* MgV₂O₄ in P1̄, No. 2: r2SCAN+U bulk modulus 149 GPa
* Ca₂MnIr₃ in R3̄m, No. 166: r2SCAN bulk modulus 137 GPa
* Sc₃Ni₆Al₂ in Im3̄m, No. 229: r2SCAN bulk modulus 124 GPa
* La₂Cu₃Si in Fmmm, No. 69: r2SCAN bulk modulus 78 GPa
* Sr2CuIn3 in Cm: r2SCAN bulk modulus 43 GPa
* VWPt₆ in P6̄m2, No. 187: r2SCAN bulk modulus 277 GPa
* Zr₂IrAl₈ in P4/mmm, No. 123: r2SCAN bulk modulus 120 GPa
* MnFeRu₂ in P4/mmm, No. 123: r2SCAN bulk modulus 217 GPa
* Sc₃MnRh₄ in R3̄m, No. 166: r2SCAN bulk modulus 155 GPa
* Pd7P3 in R-3: r2SCAN bulk modulus 163 GPa
* ZnC₆H₂O₄N₂·2H₂O in P1̄, No. 2: r2SCAN+rVV10 bulk modulus 32 GPa
* Ti₃TaTe₈ in R3̄m, No. 166: r2SCAN+rVV10 bulk modulus 31 GPa
* germanium disulfide in P4₂/nmc, No. 137: r2SCAN+rVV10 bulk modulus 35 GPa; vs experimental value: GeS2 (amorphous): bulk modulus = 13.5 GPa
* Sc₃TaN₄ in Cmmm, No. 65: r2SCAN bulk modulus 248 GPa
* CrRu₄Al₃ in P4/mmm, No. 123: r2SCAN bulk modulus 224 GPa
* SrCaV(PO₄)₂ in P1̄, No. 2: r2SCAN+U bulk modulus 81 GPa
* Co₂SnP in Pmmn, No. 59: r2SCAN bulk modulus 164 GPa
* NiSnSe in Pca2₁, No. 29: r2SCAN bulk modulus 99 GPa
* CaNi₆In₆ in Immm, No. 71: r2SCAN bulk modulus 113 GPa
* SrMgAgGe₂ in I4̄m2, No. 119: r2SCAN bulk modulus 59 GPa
* rhenium tribromide in R3̄m, No. 166: r2SCAN+rVV10 bulk modulus 15 GPa
* Sr₂Mn₂SnO₈ in C2/m, No. 12: r2SCAN+U bulk modulus 127 GPa
* Sc₄SnSbN in Cmcm, No. 63: r2SCAN bulk modulus 92 GPa
* Ba₂RuRhSi₂ in P4̄m2, No. 115: r2SCAN+rVV10 bulk modulus 33 GPa